First-principles data

compound  symmetry  case  theory  remark  result  observed
zirconium rhodium aluminum antimonide Zr2Rh4AlSb  No. 166  (0001) biaxial strain, ε = +2%  r2SCAN  -  strain normal to the (0001) plane -2.262 %  -
Ca-Gd-Cu-Tl compound CaGd2Cu13Tl2  No. 166  -  PBE+U  -  volume 16.3 Å³/atom  -
Y2GeSiO7  Cm  -  PBEsol  -  hole mass (harmonic mean over directions) 2.886 m_e  -
γ-SnF2  -  -  PBEsol  without LO-TO splitting  top optical phonon 414 cm-1  -
Sb6SeTe8  No. 8  -  HSE06@PBE  doubtful: the gap is so narrow that the bands may be crossed or inverted  theoretical band gap 0.08 eV  -
ordered W0.75Mo0.25S2  No. 187  (0001) biaxial strain, ε = +2.4%  GFN1-xTB (tight binding)  -  volume 17.8 Å³/atom  -
Sc2ZnSnO6  P-6m2  at 4 GPa  HSE06  -  theoretical band gap 1.63 eV  -
cubic CsPbCl3  Pm-3m  -  PBE  without LO-TO splitting  top optical phonon 120 cm-1  -
VCrB7C  No. 6  +2.25% equibiaxial strain in (001), other strain components zero  r2SCAN  -  density of states within about 0.2 eV of the Fermi level 0.132 states/eV per atom  -
cadmium mercury beryllium telluride CdHgBeTe3  No. 156  [1-100] axis strained uniaxially by +0.75%  RPBE  -  mean electron mass 0.07 m_e  -
ordered Si0.5Ge0.5  No. 156  -  HSEsol  -  theoretical band gap 0.91 eV  Si0.5Ge0.5 (alloy, amorphous): optical gap 1.45 eV (film, hydrogenated a-Si,Ge:H, about 50 at.% Ge, glow discharge, Tauc plot)
Ag5Hg  P3m1  -  PBEsol  -  density of states within about 0.4 eV of the Fermi level 0.274 states/eV per atom  -